DFT results

r²SCAN+rVV10 run on CaAu2SnS4 (space group I222) finished: E_exf = 24.3 meV/Å^2, layer exfoliation energy (ΔE_exf) = 139 meV/atom, monolayer ionization energy = 6.67 eV